Task: estimate the ωB97M-V//ωB97X-D3(BJ) result for the gas-phase silylation Nb(N(CH3)2)5 + Si2H6 → Nb(N(CH3)2)4(SiH3) + SiH3N(CH3)2.
Answer: Eckart κ(T) for the highest transition state at T = 100 °C 1, Eckart κ(T) for the highest transition state at T = 200 °C 1, Eckart κ(T) for the highest transition state at T = 300 °C 1 and Eckart κ(T) for the highest transition state at T = 400 °C 1

Q: What does ωB97M-V//ωB97X-D3(BJ) give for the gas-phase oxidative addition Rh(acac)(cod) + N2H4 → Rh(acac)(NH2)2(cod) (acac: acetylacetonate, cod: 1,5-cyclooctadiene) (remark: spin-contaminated)?
A: The Eckart κ(T) for the highest transition state at T = 100 °C is 1.3, the Eckart κ(T) for the highest transition state at T = 200 °C is 1.2, the Eckart κ(T) for the highest transition state at T = 300 °C is 1.1 and the Eckart κ(T) for the highest transition state at T = 400 °C is 1.1.

Task: estimate the ωB97M-V//ωB97X-D3(BJ) result for the gas-phase protolysis MoH2(EtCp)2 + HCOOH → MoH(EtCp)2(HCOO) + H2.
Answer: Eckart κ(T) for the highest transition state at T = 100 °C 1.2, Eckart κ(T) for the highest transition state at T = 200 °C 1.1, Eckart κ(T) for the highest transition state at T = 300 °C 1.1 and Eckart κ(T) for the highest transition state at T = 400 °C 1.1

Q: What does ωB97M-V//ωB97X-D3(BJ) give for the homogeneous gas-phase protolytic reaction between Ga(C2H5)2(OH) and H2O producing Ga(C2H5)(OH)2 and C2H6?
A: The Eckart κ(T) for the highest transition state at T = 100 °C is 4.5, the Eckart κ(T) for the highest transition state at T = 200 °C is 2.4, the Eckart κ(T) for the highest transition state at T = 300 °C is 1.8 and the Eckart κ(T) for the highest transition state at T = 400 °C is 1.5.

Task: estimate the ωB97M-V//ωB97X-D3(BJ) result for the gas-phase protolysis Sc(Me-amd)Cp2 + CH3OH → Sc(Me-amd)(CH3O)Cp + CpH (Me-amd: N,N'-dimethylacetamidinate).
Answer: Eckart κ(T) for the highest transition state at T = 100 °C 2.3, Eckart κ(T) for the highest transition state at T = 200 °C 1.7, Eckart κ(T) for the highest transition state at T = 300 °C 1.4 and Eckart κ(T) for the highest transition state at T = 400 °C 1.3

Task: estimate the ωB97M-V//ωB97X-D3(BJ) result for the gas-phase oxidative addition Ru(cod)(CO)2 + H2O → RuH(cod)(OH)(CO)2 (cod: 1,5-cyclooctadiene).
Answer: Eckart κ(T) for the highest transition state at T = 100 °C 4.1, Eckart κ(T) for the highest transition state at T = 200 °C 2.2, Eckart κ(T) for the highest transition state at T = 300 °C 1.7 and Eckart κ(T) for the highest transition state at T = 400 °C 1.5

Q: What does ωB97M-V//ωB97X-D3(BJ) give for the homogeneous gas-phase protolytic reaction between W(OH)2F4 and H2O producing W(OH)3F3 and HF?
A: The Eckart κ(T) for the highest transition state at T = 100 °C is 1.1, the Eckart κ(T) for the highest transition state at T = 200 °C is 1.1, the Eckart κ(T) for the highest transition state at T = 300 °C is 1.1 and the Eckart κ(T) for the highest transition state at T = 400 °C is 1.

Task: estimate the ωB97M-V//ωB97X-D3(BJ) result for Pt(CH3)2(cod) + GeH4 → PtH(GeH3)(CH3)2(cod) (gas phase, oxidative addition) (cod: 1,5-cyclooctadiene).
Answer: Eckart κ(T) for the highest transition state at T = 100 °C 1, Eckart κ(T) for the highest transition state at T = 200 °C 1, Eckart κ(T) for the highest transition state at T = 300 °C 1 and Eckart κ(T) for the highest transition state at T = 400 °C 1

Q: What does ωB97M-V//ωB97X-D3(BJ) give for the gas-phase abstraction Nb(CH3)3Cl2 + O → Nb(CH2)(CH3)2Cl2 + OH?
A: The Eckart κ(T) for the highest transition state at T = 100 °C is 3.3, the Eckart κ(T) for the highest transition state at T = 200 °C is 2.2, the Eckart κ(T) for the highest transition state at T = 300 °C is 1.7 and the Eckart κ(T) for the highest transition state at T = 400 °C is 1.5.

Task: estimate the ωB97M-V//ωB97X-D3(BJ) result for the homogeneous gas-phase protolytic reaction between Ti(NH2)Br3 and NH3 producing Ti(NH2)2Br2 and HBr.
Answer: Eckart κ(T) for the highest transition state at T = 100 °C 1, Eckart κ(T) for the highest transition state at T = 200 °C 1, Eckart κ(T) for the highest transition state at T = 300 °C 1 and Eckart κ(T) for the highest transition state at T = 400 °C 1

Task: estimate the ωB97M-V//ωB97X-D3(BJ) result for the gas-phase ligand-exchange reaction SiHI2CH2CH3 + Zn(C2H5)2 → SiI2(CH2CH3)2 + ZnH(C2H5).
Answer: Eckart κ(T) for the highest transition state at T = 100 °C 1, Eckart κ(T) for the highest transition state at T = 200 °C 1, Eckart κ(T) for the highest transition state at T = 300 °C 1 and Eckart κ(T) for the highest transition state at T = 400 °C 1

Task: estimate the ωB97M-V//ωB97X-D3(BJ) result for the gas-phase protolysis SiI3OCH3 + HI → SiI4 + CH3OH.
Answer: Eckart κ(T) for the highest transition state at T = 100 °C 1, Eckart κ(T) for the highest transition state at T = 200 °C 1, Eckart κ(T) for the highest transition state at T = 300 °C 1 and Eckart κ(T) for the highest transition state at T = 400 °C 1

Task: estimate the ωB97M-V//ωB97X-D3(BJ) result for the gas-phase protolysis SiH(N(CH3)2)3 + HCl → SiHCl(N(CH3)2)2 + HN(CH3)2.
Answer: Eckart κ(T) for the highest transition state at T = 100 °C 1, Eckart κ(T) for the highest transition state at T = 200 °C 1, Eckart κ(T) for the highest transition state at T = 300 °C 1 and Eckart κ(T) for the highest transition state at T = 400 °C 1

Task: estimate the ωB97M-V//ωB97X-D3(BJ) result for the gas-phase abstraction TiCpCl3 + GeH3 → TiCpCl2 + GeH3Cl.
Answer: Eckart κ(T) for the highest transition state at T = 100 °C 1.1, Eckart κ(T) for the highest transition state at T = 200 °C 1, Eckart κ(T) for the highest transition state at T = 300 °C 1 and Eckart κ(T) for the highest transition state at T = 400 °C 1

Task: estimate the ωB97M-V//ωB97X-D3(BJ) result for the gas-phase protolysis Ga(CH3)2I + HI → Ga(CH3)I2 + CH4.
Answer: Eckart κ(T) for the highest transition state at T = 100 °C 1.9, Eckart κ(T) for the highest transition state at T = 200 °C 1.5, Eckart κ(T) for the highest transition state at T = 300 °C 1.3 and Eckart κ(T) for the highest transition state at T = 400 °C 1.2

Task: estimate the ωB97M-V//ωB97X-D3(BJ) result for the gas-phase reaction Hf(MeCp)2(CH3)2 + cyclo[CH2SiH2CH2SiH2] → Hf(CH2SiH2CH2SiH2(cyclo[CHCHCHCHC(CH3)]))(MeCp)(CH3)2 (second reactant: a molecular model of a carbosilane ring of two Si; surface modeled: a low-k organosilicate) (remark: another of the model's groups binds in the highest saddle, which may lie too low).
Answer: Eckart κ(T) for the highest transition state at T = 100 °C 1, Eckart κ(T) for the highest transition state at T = 200 °C 1, Eckart κ(T) for the highest transition state at T = 300 °C 1 and Eckart κ(T) for the highest transition state at T = 400 °C 1